Relaxed structures from a DFT study of interstitial H near the interface of HfO2/SiO2 on Si0.75Ge0.25(001) strained to Si

They can include metastable forms and reference structures, such as a clean host or a free molecule. Learned potentials proposed many of the starting structures, and made any amorphous part.

A periodic cell (Ge22H5Hf33O130Si100, charge -1), relaxed in r2SCAN:
290
Lattice="10.8885 0 0 0 10.8885 0 1.0626 -0.3853 38.1647" pbc="T T T"
O 2.848 2.761 0.072
O 8.32 8.129 0.123
Si 4.051 3.861 0.237
Si 9.48 9.269 0.218
Si 1.599 1.746 0.34
Si 2.004 7.059 0.311
Si 4.078 9.386 0.304
Si 7.211 6.979 0.418
Si 7.504 1.8 0.506
Si 9.144 3.567 0.507
Si 0.249 8.136 1.516
Ge 2.831 0.055 1.559
Si 5.678 2.773 1.625
Si 8.516 0.047 1.651
Si 3.073 5.503 1.653
Ge 5.596 8.177 1.651
Ge 0.074 2.751 1.78
Ge 8.306 5.388 1.751
Si 4.299 1.372 2.958
Ge 1.564 4.207 3.019
Si 9.814 6.786 2.981
Si 1.524 9.518 2.989
Ge 7.027 9.61 2.994
Si 4.341 6.8 3.128
Si 9.773 1.287 3.19
Si 6.918 4.088 3.153
Si 5.617 0.039 4.391
Ge 2.938 2.729 4.381
Si 8.352 2.708 4.441
Si 2.919 8.196 4.385
Ge 8.411 8.153 4.371
Si 0.207 5.505 4.452
Si 5.654 5.469 4.532
Si 0.263 10.838 4.484
Si 1.591 1.356 5.826
Si 6.981 1.364 5.772
Si 4.266 4.1 5.807
Si 9.74 4.092 5.797
Si 1.574 6.85 5.774
Si 7.047 6.822 5.846
Si 4.292 9.545 5.789
Si 9.752 9.515 5.797
Ge 8.362 -0.001 7.149
Si 2.972 0.035 7.183
Si 0.213 2.726 7.171
Ge 5.619 2.713 7.161
Ge 2.913 5.477 7.177
Si 8.418 5.466 7.185
Ge 11.078 8.142 7.186
Si 5.662 8.19 7.179
Si 9.743 1.363 8.539
Si 4.299 1.365 8.602
Si 1.548 4.098 8.562
Ge 7.005 4.118 8.558
Si 4.326 6.812 8.561
Si 9.735 6.789 8.612
Si 7.012 9.534 8.575
Ge 1.581 9.556 8.565
Si 5.693 0.023 9.938
Si 11.041 -0.001 9.91
Si 2.96 2.791 9.907
Si 8.375 8.179 9.94
Ge 8.363 2.689 9.957
Si 11.104 5.441 9.953
Si 5.636 5.464 9.953
Ge 2.978 8.157 9.973
Si 1.559 1.387 11.131
Si 9.704 4.115 11.285
Si 1.58 6.776 11.346
Si 7.001 6.821 11.284
Si 4.393 9.546 11.301
Si 6.997 1.337 11.408
Si 4.323 4.105 11.374
Si 9.705 9.543 11.351
Ge 2.977 0.107 12.49
Ge 11.068 2.659 12.516
Si 2.997 5.51 12.724
Ge 8.338 5.462 12.673
Ge 5.693 8.174 12.733
Si 11.096 8.161 12.656
Si 8.34 -0.041 12.769
Si 5.665 2.733 12.771
Si 1.679 9.552 13.838
Ge 1.569 4.035 13.896
Si 9.736 1.343 14.021
Si 4.285 1.326 14.076
Si 9.755 6.819 14.055
Si 6.995 4.116 14.166
Si 4.268 6.908 14.19
Ge 7.049 9.512 14.326
Si 0.554 0.205 15.107
Si 2.629 2.451 15.236
Si 10.921 5.192 15.211
Si 8.711 2.984 15.306
Si 3.307 8.77 15.3
Si 5.882 5.78 15.446
Si 5.067 10.41 15.362
Si 8.28 7.829 15.571
O 1.569 1.288 15.789
O 9.831 4.089 15.828
O 7.107 6.762 15.962
H 0.801 5.821 16.311
O 8.165 2.196 16.646
O 3.049 3.249 16.592
H 10.221 9.733 16.736
O 11.099 10.176 16.689
H 5.326 -0.064 16.774
O 2.478 8.644 16.792
O 5.138 5.402 16.857
O 9.025 8.183 17.06
Si 1.353 9.307 17.712
Si 7.839 2.706 18.142
Si 2.58 3.395 18.125
O 6.439 3.516 18.074
O 10.017 5.92 18.137
O 1.048 3.978 18.227
Si 5.307 4.655 18.263
Si 9.792 7.5 18.349
O 11.238 8.26 18.407
O 9.197 3.476 18.645
O 2.679 1.945 18.814
O 3.804 4.261 18.775
Si 10.478 4.489 18.788
O 1.973 10.316 18.782
O 7.465 1.472 19.097
O 5.949 5.572 19.44
Si 2.059 0.776 19.708
O 8.997 7.755 19.762
O 11.425 1.236 20.045
O 6.643 10.06 20.129
Si 7.512 0.534 20.399
O 10.7 4.746 20.36
O 9.106 0.229 20.598
Si 6.379 5.18 20.955
O 2.901 0.537 21.053
Si 10.361 1.013 21.219
O 7.82 4.519 21.235
Si 9.189 7.989 21.369
Hf 5.982 8.791 21.469
O 5.273 4.151 21.585
O 6.378 6.653 21.661
O 10.376 8.935 21.716
O 7.058 1.207 21.786
O 3.236 5.738 21.827
O 10.018 2.409 22.044
Hf 9.709 4.455 21.98
O 4.128 8.213 22.006
O 9.308 6.574 22.212
O 7.854 8.571 22.195
O 2.849 3.121 22.323
O 1.537 7.678 22.309
Si 3.882 4.348 22.352
O 11.004 0.262 22.504
Si 3.004 7.171 22.524
O 5.385 10.262 22.728
Hf 3.147 1.021 22.973
O 11.282 4.8 23.297
Hf 0.681 9.219 23.281
O 2.568 9.935 23.446
Hf 7.574 6.629 23.482
Hf 6.583 0.839 23.686
O 4.916 1.955 23.727
O 1.569 1.799 23.887
O 3.835 4.583 24.01
O 6.458 5.004 23.973
Hf 10.42 1.526 24.125
O 8.399 1.976 24.15
O 8.849 4.86 24.096
O 3.342 7.2 24.197
O 5.872 7.612 24.181
Hf 1.836 3.812 24.333
Hf 4.427 9.192 24.29
O 11.449 7.817 24.815
Hf 10.42 6.019 24.89
O 8.721 7.446 24.935
O 10.629 10.589 24.898
Hf 5.03 5.921 25.139
O 6.199 10.142 25.052
O 3.698 0.333 25.192
Hf 7.484 3.597 25.163
O 10.984 3.068 25.416
O 1.372 5.473 25.617
O 6.573 1.669 25.695
Hf 4.521 2.196 25.853
O 2.692 3.008 26.067
O 5.575 4.012 26.091
Hf 2.143 7.31 26.171
O 3.705 8.762 26.188
O 6.687 6.274 26.473
O 3.748 6.019 26.664
O 8.583 9.769 26.676
O 9.783 5.992 26.763
Hf 6.781 -0.248 26.919
Hf 8.286 7.591 26.934
O 1.441 0.769 27.011
O 1.268 9.113 27.024
Hf 10.502 10.408 26.952
O 7.986 3.755 27.053
Hf 3.012 10.472 27.056
O 9.912 1.446 27.187
Hf 0.928 2.708 27.317
O 4.699 0.88 27.497
O 6.495 8.8 27.717
Hf 6.498 4.914 28.041
O 1.93 6.896 28.227
O 9.963 7.948 28.169
O 7.259 1.131 28.346
O 10.376 3.911 28.356
Hf 8.863 2.491 28.528
O 2.225 3.79 28.48
O 4.885 3.69 28.627
Hf 3.374 5.464 28.653
O 8.013 6.172 28.698
Hf 9.944 5.853 28.903
O 5.216 6.39 29.001
O 2.755 9.717 29.022
O 10.607 10.33 29.035
Hf 0.824 8.508 29.135
Hf 5.584 1.882 29.343
O 0.913 1.865 29.506
Hf 5.76 8.323 29.546
O 7.287 3.47 29.551
O 5.401 10.479 29.807
O 3.717 1.502 30.038
O 11.052 6.936 30.268
O 9.265 1.877 30.424
Hf 2.348 2.966 30.357
O 2.891 5.113 30.539
O 7.374 8.198 30.529
Hf 10.889 0.487 30.742
Hf 3.599 10.358 30.671
O 9.528 4.661 30.893
O 4.394 8.466 31.043
O 0.907 9.357 31.046
O 5.84 2.504 31.386
Hf 7.915 3.239 31.546
O 1.94 0.852 31.753
O 1.044 3.681 31.81
Si 10.564 4.496 32.113
Si 7.701 8.4 32.098
O 3.494 3.376 32.224
O 7.064 4.925 32.227
Hf 11.154 7.865 32.305
O 9.87 0.094 32.433
O 2.382 7.207 32.417
O 9.162 7.839 32.362
O 7.453 9.948 32.467
Hf 2.502 5.178 32.619
Si 4.826 2.597 32.667
O 7.793 1.702 32.778
O 11.224 5.808 32.776
O 6.49 7.587 32.914
O 3.202 9.832 32.852
O 4.255 1.11 33.028
Si 8.396 0.244 33.079
Si 2.741 0.472 33.143
O 4.715 5.939 33.094
Hf 4.043 7.946 33.119
O 9.745 3.58 33.212
Si 6.365 5.932 33.247
O 5.432 3.312 34.002
O 11.183 8.717 34.093
O 1.917 0.777 34.46
O 2.433 5.186 34.578
O 8.252 0.06 34.701
O 7.176 5.831 34.658
Si 9.969 3.427 34.878
O 3.405 7.598 34.972
O 11.498 2.877 35.206
O 8.775 2.498 35.408
O 9.628 4.907 35.413
O 9.248 7.461 35.394
O 3.478 2.537 35.472
Si 5.106 2.791 35.535
Si 10.746 8.131 35.529
Si 1.948 1.955 35.59
Si 8.479 6.052 35.622
Si 2.431 6.435 35.606
Si 7.795 1.231 35.72
O 6.183 1.555 35.659
O 11.809 6.961 35.87
O 5.442 3.782 36.786
O 10.813 9.199 36.778
O 1.856 1.262 37.047
O 2.838 5.863 37.072
O 7.868 5.974 37.121
O 8.12 0.767 37.22
H 10.694 3.611 37.345
H 5.795 9.571 37.26
O 4.028 7.903 37.979

A periodic cell (Ge22H5Hf33O130Si100, charge +1), relaxed in r2SCAN:
290
Lattice="10.8885 0 0 0 10.8885 0 1.0626 -0.3853 38.1647" pbc="T T T"
O 2.847 2.763 0.085
O 8.316 8.133 0.136
Si 4.052 3.861 0.221
Si 9.481 9.269 0.202
Si 1.596 1.747 0.323
Si 2.003 7.055 0.291
Si 4.075 9.387 0.276
Si 7.21 6.977 0.401
Si 7.508 1.801 0.483
Si 9.148 3.57 0.483
Ge 2.831 0.054 1.537
Si 0.25 8.136 1.498
Si 8.52 0.05 1.633
Si 5.682 2.772 1.606
Si 3.076 5.504 1.637
Ge 5.592 8.178 1.627
Ge 8.308 5.386 1.732
Ge 0.07 2.751 1.763
Si 4.299 1.371 2.932
Ge 1.562 4.207 2.992
Si 9.815 6.786 2.957
Si 1.526 9.518 2.966
Ge 7.025 9.611 2.964
Si 6.921 4.088 3.133
Si 4.342 6.803 3.108
Si 9.772 1.29 3.173
Ge 8.408 8.156 4.341
Si 5.618 0.037 4.368
Ge 2.937 2.732 4.351
Si 8.351 2.71 4.425
Si 0.207 5.503 4.43
Si 2.918 8.196 4.366
Si 5.657 5.47 4.512
Si 0.265 10.839 4.466
Si 6.981 1.362 5.748
Si 1.573 6.847 5.75
Si 1.595 1.362 5.8
Si 4.263 4.1 5.778
Si 9.742 4.091 5.775
Si 7.051 6.828 5.82
Si 4.293 9.544 5.763
Si 9.746 9.514 5.769
Ge 8.362 -0.003 7.13
Ge 5.616 2.712 7.137
Si 2.975 0.036 7.162
Si 0.216 2.727 7.155
Ge 2.911 5.475 7.156
Si 8.419 5.468 7.167
Ge 11.075 8.14 7.163
Si 5.664 8.19 7.161
Si 9.742 1.363 8.519
Si 1.552 4.096 8.546
Ge 7.004 4.114 8.53
Si 4.324 6.811 8.537
Ge 1.577 9.556 8.534
Si 4.299 1.367 8.583
Si 9.737 6.79 8.596
Si 7.015 9.533 8.558
Si 5.698 0.028 9.932
Si 11.05 -0.003 9.9
Ge 8.36 2.693 9.939
Si 2.956 2.786 9.904
Si 5.634 5.455 9.938
Ge 2.968 8.161 9.949
Si 8.37 8.177 9.932
Si 11.109 5.437 9.952
Si 1.559 1.387 11.134
Si 9.71 4.095 11.277
Si 1.587 6.782 11.334
Si 6.993 6.817 11.27
Si 9.71 9.535 11.335
Si 4.368 9.563 11.275
Si 7 1.351 11.399
Si 4.317 4.103 11.365
Ge 2.964 0.103 12.516
Ge 11.062 2.646 12.548
Ge 8.325 5.448 12.675
Si 2.993 5.507 12.735
Ge 5.67 8.168 12.714
Si 11.118 8.174 12.66
Si 8.359 -0.018 12.771
Si 5.66 2.731 12.788
Ge 1.572 4.029 13.912
Si 1.661 9.573 13.878
Si 9.783 6.801 14.029
Si 4.283 1.322 14.1
Si 9.769 1.309 14.075
Si 6.998 4.103 14.187
Si 4.275 6.9 14.203
Ge 7.011 9.547 14.282
Si 10.927 5.18 15.246
Si 0.531 0.13 15.297
Si 2.616 2.444 15.28
Si 8.712 2.951 15.345
Si 8.235 7.827 15.449
Si 3.282 8.756 15.353
Si 5.065 10.408 15.413
Si 5.891 5.778 15.49
O 1.565 1.29 15.818
O 9.82 4.084 15.827
O 7.141 6.762 15.992
H 0.791 5.828 16.342
O 3.037 3.274 16.608
O 8.163 2.172 16.675
O 11.099 10.119 16.693
H 5.343 -0.072 16.82
O 2.49 8.652 16.829
O 5.128 5.447 16.888
H 9.631 9.061 16.898
O 9.08 8.245 17.063
Si 1.309 9.356 17.693
O 6.432 3.537 18.024
O 9.982 5.91 18.12
Si 7.816 2.706 18.168
Si 2.569 3.401 18.152
O 1.033 3.987 18.233
Si 5.301 4.665 18.288
O 11.272 8.23 18.427
Si 9.861 7.466 18.455
O 9.181 3.475 18.649
O 2.668 1.947 18.818
O 3.797 4.27 18.787
Si 10.462 4.478 18.812
O 1.952 10.32 18.797
O 7.406 1.496 19.128
O 5.963 5.571 19.451
Si 2.043 0.777 19.72
O 8.992 7.754 19.785
O 11.416 1.259 20.056
O 6.632 10.063 20.144
Si 7.492 0.541 20.423
O 10.68 4.784 20.365
O 9.092 0.256 20.584
Si 6.381 5.193 20.977
O 2.892 0.541 21.059
Si 10.347 1.029 21.226
O 7.82 4.526 21.241
Si 9.179 8.01 21.408
Hf 5.966 8.808 21.503
O 5.267 4.165 21.589
O 6.386 6.673 21.663
O 10.379 8.951 21.702
O 7.044 1.206 21.812
O 3.224 5.747 21.821
O 10.007 2.426 22.047
Hf 9.701 4.465 22.007
O 4.115 8.219 21.997
O 9.3 6.59 22.229
O 7.849 8.598 22.219
O 2.85 3.125 22.325
O 1.524 7.685 22.314
Si 3.873 4.361 22.354
O 10.979 0.271 22.51
Si 2.992 7.18 22.525
O 5.344 10.29 22.749
Hf 3.144 1.024 22.974
O 11.283 4.811 23.299
Hf 0.674 9.227 23.289
Hf 7.569 6.644 23.504
O 2.557 9.942 23.457
Hf 6.561 0.847 23.713
O 4.893 1.965 23.76
O 1.568 1.801 23.883
O 3.823 4.603 24.007
O 6.458 5.014 23.968
Hf 10.415 1.528 24.14
O 8.849 4.864 24.096
O 8.391 1.978 24.16
O 3.337 7.213 24.198
O 5.862 7.627 24.179
Hf 1.832 3.819 24.335
Hf 4.413 9.198 24.309
O 11.447 7.821 24.82
Hf 10.419 6.024 24.902
O 8.724 7.451 24.947
O 10.625 10.589 24.901
Hf 5.025 5.924 25.138
O 6.205 10.143 25.057
O 3.7 0.33 25.21
Hf 7.485 3.604 25.169
O 10.987 3.073 25.417
O 1.372 5.473 25.623
O 6.572 1.668 25.712
Hf 4.532 2.196 25.899
O 2.704 3 26.053
O 5.573 4.01 26.073
Hf 2.142 7.309 26.175
O 3.704 8.765 26.201
O 6.69 6.264 26.468
O 3.748 6.018 26.662
O 8.587 9.762 26.684
O 9.779 5.985 26.77
Hf 6.8 -0.259 26.93
Hf 8.286 7.581 26.949
O 1.441 0.767 27.006
O 1.266 9.109 27.03
Hf 10.505 10.409 26.959
O 7.985 3.75 27.056
Hf 3 10.465 27.076
O 9.91 1.445 27.182
Hf 0.925 2.706 27.323
O 4.682 0.867 27.509
O 6.487 8.795 27.716
Hf 6.498 4.906 28.045
O 1.933 6.892 28.229
O 9.959 7.936 28.181
O 7.257 1.121 28.351
O 10.377 3.904 28.358
Hf 8.864 2.485 28.536
O 2.234 3.776 28.475
O 4.898 3.642 28.586
Hf 3.365 5.459 28.651
O 8.007 6.166 28.7
Hf 9.94 5.843 28.917
O 5.213 6.368 29
O 2.752 9.714 29.029
O 10.606 10.325 29.035
Hf 0.819 8.5 29.142
Hf 5.59 1.87 29.365
O 0.912 1.856 29.499
O 7.289 3.463 29.556
Hf 5.758 8.308 29.551
O 5.403 10.464 29.81
O 3.721 1.493 30.05
O 11.057 6.923 30.272
O 9.266 1.872 30.428
Hf 2.346 2.953 30.359
O 2.901 5.094 30.535
O 7.374 8.184 30.528
Hf 10.889 0.479 30.747
Hf 3.604 10.348 30.679
O 9.526 4.659 30.889
O 4.391 8.452 31.042
O 0.899 9.349 31.047
O 5.839 2.497 31.391
Hf 7.917 3.234 31.553
O 1.937 0.846 31.754
O 1.042 3.677 31.804
Si 10.563 4.493 32.109
Si 7.699 8.39 32.098
O 3.487 3.364 32.229
O 7.061 4.918 32.225
Hf 11.151 7.855 32.305
O 9.867 0.085 32.433
O 2.381 7.198 32.415
O 9.159 7.829 32.367
O 7.449 9.94 32.461
Hf 2.502 5.17 32.616
Si 4.821 2.587 32.669
O 7.789 1.694 32.783
O 11.221 5.8 32.779
O 6.484 7.579 32.912
O 3.2 9.823 32.85
O 4.254 1.1 33.033
Si 8.392 0.234 33.075
Si 2.739 0.462 33.143
O 4.71 5.928 33.094
Hf 4.041 7.936 33.119
O 9.739 3.572 33.204
Si 6.36 5.925 33.243
O 5.431 3.306 34
O 11.19 8.708 34.093
O 1.916 0.767 34.461
O 2.424 5.173 34.577
O 8.247 0.047 34.698
O 7.172 5.824 34.656
Si 9.964 3.419 34.867
O 3.402 7.587 34.974
O 11.493 2.871 35.204
O 8.775 2.49 35.41
O 9.627 4.898 35.41
O 9.248 7.455 35.398
O 3.476 2.532 35.48
Si 5.103 2.784 35.527
Si 10.748 8.122 35.522
Si 1.943 1.952 35.579
Si 8.478 6.045 35.609
Si 2.425 6.424 35.598
Si 7.792 1.223 35.708
O 6.18 1.55 35.665
O 11.808 6.956 35.886
O 5.44 3.779 36.78
O 10.81 9.198 36.771
O 1.849 1.263 37.044
O 2.839 5.849 37.068
O 7.869 5.966 37.114
O 8.117 0.757 37.213
H 5.793 9.576 37.237
H 10.714 3.626 37.333
O 4.023 7.903 37.97

A periodic cell (Ge22H5Hf33O130Si100, charge +1), relaxed in r2SCAN:
290
Lattice="10.8885 0 0 0 10.8885 0 1.0626 -0.3853 38.1647" pbc="T T T"
O 2.844 2.76 0.09
O 8.313 8.131 0.141
Si 4.05 3.857 0.225
Si 9.478 9.266 0.205
Si 1.593 1.744 0.326
Si 1.999 7.052 0.294
Si 4.071 9.385 0.281
Si 7.206 6.974 0.404
Si 7.504 1.798 0.486
Si 9.144 3.567 0.487
Ge 2.826 0.051 1.541
Si 0.245 8.131 1.502
Si 8.515 0.047 1.637
Si 5.678 2.768 1.61
Si 3.071 5.5 1.64
Ge 5.588 8.174 1.631
Ge 8.303 5.383 1.736
Ge 0.067 2.747 1.766
Si 4.295 1.368 2.937
Ge 1.558 4.203 2.996
Si 9.81 6.782 2.962
Si 1.521 9.515 2.97
Ge 7.02 9.607 2.969
Si 6.916 4.084 3.137
Si 4.336 6.8 3.111
Si 9.767 1.287 3.176
Ge 8.402 8.152 4.346
Si 5.613 0.033 4.372
Ge 2.932 2.728 4.356
Si 8.346 2.706 4.428
Si 0.202 5.498 4.434
Si 2.912 8.192 4.37
Si 5.651 5.466 4.515
Si 0.258 10.835 4.47
Si 1.589 1.358 5.803
Si 6.976 1.358 5.753
Si 4.258 4.097 5.784
Si 9.735 4.087 5.78
Si 1.568 6.843 5.754
Si 7.043 6.823 5.824
Si 4.287 9.539 5.768
Si 9.74 9.51 5.774
Ge 8.354 -0.007 7.136
Ge 5.611 2.709 7.142
Si 2.967 0.031 7.166
Si 0.209 2.722 7.159
Ge 2.906 5.472 7.162
Si 8.411 5.463 7.171
Ge 11.069 8.137 7.167
Si 5.657 8.185 7.167
Si 9.735 1.359 8.525
Si 1.545 4.093 8.549
Ge 6.998 4.11 8.539
Si 4.317 6.807 8.546
Ge 1.572 9.55 8.541
Si 4.292 1.363 8.584
Si 9.727 6.788 8.598
Si 7.007 9.528 8.563
Si 5.687 0.023 9.934
Si 11.038 -0.012 9.905
Ge 8.354 2.687 9.948
Si 2.952 2.784 9.903
Si 5.63 5.454 9.947
Si 8.36 8.169 9.939
Si 11.098 5.435 9.951
Ge 2.962 8.157 9.961
Si 1.553 1.381 11.128
Si 9.694 4.105 11.28
Si 1.572 6.777 11.339
Si 6.986 6.814 11.286
Si 9.698 9.528 11.343
Si 4.37 9.552 11.287
Si 6.991 1.34 11.402
Si 4.312 4.1 11.367
Ge 2.962 0.104 12.513
Ge 11.067 2.661 12.533
Si 2.983 5.502 12.733
Ge 8.325 5.456 12.697
Ge 5.683 8.178 12.741
Si 11.087 8.15 12.671
Si 8.328 -0.046 12.781
Si 5.658 2.727 12.787
Ge 1.567 4.028 13.921
Si 1.659 9.546 13.86
Si 9.73 1.337 14.033
Si 4.285 1.315 14.1
Si 9.749 6.814 14.076
Si 6.985 4.102 14.192
Si 4.264 6.894 14.196
Ge 7.037 9.508 14.342
Si 0.541 0.19 15.17
Si 2.627 2.446 15.279
Si 10.924 5.188 15.25
Si 3.29 8.759 15.341
Si 8.703 2.962 15.354
Si 5.073 10.408 15.415
Si 5.872 5.775 15.49
Si 8.273 7.828 15.61
O 1.573 1.272 15.812
O 9.822 4.082 15.827
O 7.108 6.752 15.982
H 0.804 5.816 16.346
O 3.038 3.258 16.616
O 8.181 2.166 16.684
O 11.092 10.169 16.722
H 5.3 -0.067 16.83
O 2.474 8.659 16.819
H 10.218 9.714 16.775
O 5.1 5.435 16.883
O 9.031 8.191 17.073
Si 1.352 9.305 17.765
O 6.448 3.55 18.009
O 10.005 5.917 18.134
Si 7.829 2.716 18.174
Si 2.572 3.398 18.161
O 1.041 3.986 18.239
Si 5.304 4.664 18.285
Si 9.785 7.493 18.38
O 11.237 8.244 18.422
O 9.194 3.481 18.654
O 2.672 1.939 18.821
O 3.807 4.256 18.795
Si 10.473 4.495 18.818
O 1.973 10.32 18.812
O 7.405 1.513 19.137
O 5.962 5.57 19.449
Si 2.055 0.785 19.743
O 8.982 7.76 19.772
O 11.421 1.246 20.061
O 6.628 10.076 20.146
Si 7.493 0.55 20.426
O 10.7 4.769 20.376
O 9.094 0.262 20.579
Si 6.385 5.195 20.975
O 2.905 0.54 21.073
Si 10.347 1.028 21.232
O 7.824 4.527 21.236
Si 9.186 8.006 21.385
Hf 5.978 8.812 21.503
O 5.274 4.165 21.591
O 6.388 6.674 21.661
O 10.384 8.949 21.695
O 7.054 1.21 21.82
O 3.233 5.749 21.821
Hf 9.706 4.467 22.006
O 4.124 8.224 22
O 10.011 2.425 22.051
O 9.304 6.59 22.221
O 7.859 8.597 22.213
O 2.857 3.126 22.331
O 1.534 7.689 22.309
Si 3.88 4.362 22.356
O 10.978 0.269 22.514
Si 3.001 7.182 22.524
O 5.352 10.293 22.753
Hf 3.151 1.026 22.994
O 11.287 4.814 23.303
Hf 0.675 9.224 23.285
Hf 7.578 6.649 23.497
O 2.559 9.942 23.461
Hf 6.566 0.85 23.72
O 4.901 1.972 23.768
O 1.569 1.804 23.887
O 3.828 4.607 24.009
O 6.465 5.021 23.968
Hf 10.417 1.53 24.144
O 8.854 4.868 24.098
O 8.395 1.983 24.165
O 3.343 7.215 24.197
O 5.87 7.632 24.177
Hf 1.837 3.823 24.338
Hf 4.419 9.198 24.306
O 11.453 7.82 24.817
Hf 10.423 6.025 24.905
O 8.728 7.452 24.948
O 10.626 10.591 24.903
Hf 5.032 5.928 25.138
O 6.206 10.146 25.062
O 3.702 0.338 25.208
Hf 7.491 3.61 25.17
O 10.991 3.077 25.42
O 1.377 5.476 25.626
O 6.578 1.67 25.719
Hf 4.54 2.202 25.908
O 2.708 3.002 26.054
O 5.58 4.015 26.073
Hf 2.147 7.312 26.174
O 3.708 8.77 26.199
O 6.694 6.268 26.471
O 3.754 6.023 26.662
O 8.589 9.763 26.687
O 9.783 5.987 26.772
Hf 6.802 -0.257 26.934
Hf 8.289 7.583 26.95
O 1.444 0.769 27.006
O 1.27 9.111 27.029
Hf 10.507 10.41 26.96
O 7.989 3.753 27.058
Hf 3.003 10.467 27.075
O 9.912 1.447 27.184
Hf 0.928 2.708 27.324
O 4.686 0.864 27.511
O 6.489 8.796 27.719
Hf 6.502 4.908 28.045
O 1.938 6.895 28.23
O 9.963 7.938 28.183
O 7.261 1.122 28.356
O 10.38 3.906 28.361
Hf 8.867 2.487 28.538
O 2.237 3.778 28.476
O 4.902 3.638 28.58
Hf 3.367 5.462 28.649
O 8.011 6.168 28.702
Hf 9.943 5.845 28.918
O 5.216 6.367 29.003
O 2.756 9.716 29.028
O 10.609 10.326 29.036
Hf 0.823 8.503 29.142
Hf 5.594 1.87 29.369
O 0.915 1.858 29.501
O 7.291 3.465 29.558
Hf 5.759 8.308 29.553
O 5.405 10.466 29.814
O 3.724 1.495 30.051
O 11.061 6.925 30.273
O 9.27 1.875 30.43
Hf 2.349 2.956 30.36
O 2.905 5.096 30.535
O 7.375 8.185 30.53
Hf 10.892 0.481 30.748
Hf 3.605 10.35 30.679
O 9.528 4.661 30.892
O 4.392 8.454 31.044
O 0.905 9.351 31.048
O 5.842 2.499 31.394
Hf 7.92 3.236 31.554
O 1.94 0.848 31.756
O 1.044 3.68 31.805
Si 10.566 4.495 32.111
Si 7.701 8.392 32.099
O 3.49 3.366 32.23
O 7.064 4.92 32.228
Hf 11.153 7.858 32.305
O 9.87 0.086 32.434
O 2.383 7.2 32.417
O 9.162 7.832 32.368
O 7.451 9.942 32.462
Hf 2.504 5.173 32.616
Si 4.823 2.59 32.671
O 7.793 1.696 32.784
O 11.224 5.803 32.781
O 6.487 7.581 32.915
O 3.202 9.826 32.853
O 4.256 1.103 33.036
Si 8.395 0.235 33.076
Si 2.741 0.465 33.145
O 4.712 5.931 33.095
Hf 4.043 7.939 33.12
O 9.743 3.574 33.207
Si 6.362 5.927 33.245
O 5.432 3.308 34.004
O 11.19 8.709 34.096
O 1.916 0.769 34.462
O 2.426 5.173 34.577
O 8.25 0.048 34.699
O 7.173 5.825 34.658
Si 9.966 3.419 34.869
O 3.404 7.587 34.976
O 11.494 2.872 35.208
O 8.776 2.491 35.412
O 9.627 4.899 35.413
O 9.249 7.455 35.402
O 3.477 2.531 35.484
Si 5.104 2.784 35.53
Si 10.748 8.121 35.524
Si 1.944 1.951 35.581
Si 8.479 6.045 35.611
Si 2.427 6.424 35.599
Si 7.793 1.223 35.709
O 6.181 1.55 35.666
O 11.81 6.956 35.887
O 5.439 3.777 36.785
O 10.809 9.195 36.775
O 1.849 1.261 37.046
O 2.839 5.847 37.069
O 7.868 5.965 37.117
O 8.117 0.756 37.214
H 5.789 9.574 37.242
H 10.709 3.624 37.338
O 4.019 7.901 37.975
